formula	space group	system	method	remark	result
IrAl	Pm-3m	-	PBEsol + non-self-consistent spin-orbit coupling on rescaled r²SCAN geometries	not checked against measurements	area-normalised bulk conductance in the ballistic limit ([1-21] direction, 300 K) 0.311 ×10¹⁵ S/m²
Ru-doped Σ13 (510)[001] symmetric tilt grain boundary in fcc Cu	-	X_Cu substitutional at the GB, distance to GB plane 1.9 Å, one X atom per 0.98 nm²	r²SCAN	this method missed its lab check	ΔE<sub>seg</sub> (bulk Cu substitutional reference, negative = exothermic segregation) 0.01 eV
gaseous InF(OH)	-	name: fluoro(hydroxo)indium	ωB97X-D3(BJ)	-	zero-point energy correction 0.384 eV
gaseous P(NMe2)	-	-	ωB97M(2)//PBE0-D3(BJ)	-	triplet energy relative to the singlet state 17.9 kJ/mol
clean Si(001)-(2×1) with a top layer of Ge	-	reaction Si2H6(g) → SiH3* + SiH3* (dissociative adsorption; the two halves go to neighbouring atoms of two dimers in one row) at whichever two nearby dimer atoms give the lowest path (bare Ge and bare Ge), 2.36 nm² supercell	transition-state theory on RPBE//r²SCAN+rVV10	r2SCAN+rVV10 missed its lab check on barriers; a lower path may exist	log₁₀ of the rate of crossing the barrier from the gas, per free site, in s⁻¹, at p = 1 Torr and T = 400 °C -7.1; log₁₀ of the rate of crossing the barrier from the gas, per free site, in s⁻¹, at p = 1 Torr and T = 600 °C -5.1; log₁₀ of the rate of crossing the barrier from the gas, per free site, in s⁻¹, at p = 1 Torr and T = 800 °C -3.8; log₁₀ of the rate of crossing the barrier from the gas, per free site, in s⁻¹, at p = 1 Torr and T = 1000 °C -2.9
In<sub>2</sub>O<sub>3</sub> in the amorphous state	-	In atom (bonded to 6 O at 2.06 to 2.61 Å), pristine, quenched model 4	HSE06 on r²SCAN geometries	such values missed their lab check, which had only other elements; a learned potential made the glass	C_Q(¹¹⁵In) 196 MHz
Si (Fd-3m) doped with 1.85 at.% substitutional Sb (9.2×10²⁰ cm⁻³)	-	periodically doped with neutral impurities, r2SCAN cell parameters from before doping	r²SCAN	not checked against measurements	shift of the Fermi level relative to the conduction band edge due to spin-orbit coupling (rigid-band undoped host, same electron count) 0.000 eV
one Na atom on free-standing monolayer 1H-MoS2 with Nb in place of one Mo	-	-	rev-vdW-DF2 on r²SCAN+rVV10 geometries	the same calculation in r2SCAN+rVV10 missed its lab check	adsorption energy at the most stable site, relative to the isolated atom (positive = bound) 3.07 eV; saddle-point energy for passing through, measured from the free-atom limit 6.28 eV; relative energy of the deepest site (zero: adatom on pristine sheet) -1.88 eV; saddle-point energy for permeation through the sheet, relative to an adatom on the pristine sheet 7.47 eV
the aqueous cleavage of the Si-O bond of Si(OSiH3)2(OH)-OH (a cluster model of SiO2) by HF2⁻	-	3 further explicit waters, etchant at 1 mol/L, associative path	PBE0-D3(BJ)/SMD//B3LYP-D4	this method missed its lab check; in ωB97M-V/SMD it lies below a neighboring minimum, so is no barrier from that side	TS3 free energy vs. free reactants (Si-O bond rupture, 25 °C) 35.6 kJ/mol
a-Si<sub>3</sub>N<sub>4</sub> with 4.3 NH<sub>2</sub>/nm² and 4.3 NH/nm²	-	Br atom (bonded to Si of the surface; accepting an H bond from N) of reacted HfBr4 (split into Br3Hf (on N) and Br (on Si)), coverage = 0.86/nm2	PBEsol ΔSCF on r²SCAN+rVV10 geometries	its lab check passed, but had no case like this; one small patch, and a learned potential made the glass; the surface is metastable, as it has a lower form; other products may be lower	Br 3d5/2 core-level binding energy (CLBE, from the surface's pre-adsorption vacuum level, aligned to one measured peak) 73.41 eV
W(110) with a terrace F coverage of 3.5 nm⁻²	-	etch step *WF3 + *F → WF4(g) (the W is an adatom, and takes F from the terrace), 1.13 nm² supercell	r²SCAN+rVV10	-	zero-point-energy contribution to the activation barrier -0.02 eV
isolated slab with 8 metal-atom layers built from bulk P21/c HfO<sub>2</sub> in the (011) orientation	-	1 O removed per 37 Å² of each surface, with 2 Cl added in place of each	one-shot HSE06 on r²SCAN+rVV10 orbitals and geometries	not checked against measurements	surface energy σ (mean of both faces, relative to the crystal and free HCl and H2O at 0 K) 0.5 J m⁻²; total energy referenced to the monoclinic (P21/c) bulk crystal and isolated HCl and H<sub>2</sub>O at T = 0 K 132.0 meV per cation; reaction energy relative to the bare film per O replaced by 2 Cl, consuming HCl and releasing H<sub>2</sub>O (negative if favorable) -2.700 eV; ΔIP vs. bare film (bulk VBM reference, mean of both surfaces) 2.41 eV